Simulation summary

We ran r²SCAN on monoclinic SrNi3O6 (space group P2/m, monoclinic) and found that its ρ is 4.84 g/cm3 and its cohesive energy per atom is 4.76 eV atom⁻¹.
When triclinic LiMnVO4F (space group P-1, triclinic) is calculated with r2SCAN+U, the volume is 12 Å³ per atom.
When Co2AsO6 (space group Pnn2) (element: Li) is calculated with r2SCAN+U, the average Li insertion potential is 3.98 V and the specific capacity Q at full Li insertion is 91 mAh/g.
When cubic Ba2InTaO6 (space group Fm-3m, cubic) is calculated with the Bethe-Salpeter equation (on r2SCAN's bands), the BSE-calculated electron–hole binding energy of the lowest-lying spin-singlet exciton is 1.119 eV, the splitting between the lowest singlet and the lowest bright exciton is 469 meV, the total oscillator strength f_tot of the first bright exciton is 4.29 per nm³, the oscillator strength of the first bright exciton along its strongest polarization direction is 4.3 per nm³ and the E(S1) − E(T1) is 250.7 meV.
We ran r2SCAN+rVV10 on monoclinic LiScSe2 (space group Pm, monoclinic) and found that its volume is 20 Å³ per atom.
When HgCdSiTe4 (space group I-4) is calculated with r²SCAN, the ρ is 6.10 g/cm3, the formation energy with respect to competing phases is 4 meV/atom and the cohesive energy per atom is 2.45 eV atom⁻¹.
When stumpflite (PtSb) is calculated with GGA-PBE, the magnetization M is 0.0 μ_B/atom.
When cubic ZrAg2Cd (space group Fm-3m, cubic) is calculated with r²SCAN, the bulk modulus B0 is 113 GPa.
When orthorhombic CuNi(OH)2F2 (space group Fdd2, orthorhombic) is calculated with a study of an altermagnet's splitting in HSE06 (with r2SCAN's k-mesh correction) (remark: from a coarse k-mesh), the mean AM spin splitting at the HSE06 level is 0.048 eV.
When cubic NaTaWH6 (space group F-43m, cubic) is calculated with HSE06, the calculated min. direct gap is 1.86 eV.
We ran r2SCAN+U+rVV10 on monoclinic WBrCl2 (space group C2/m, monoclinic) and found that its volume is 26 Å³ per atom.
When orthorhombic ScNiSi2 (space group Cmcm, orthorhombic) is calculated with r²SCAN, the volume is 14 Å³ per atom.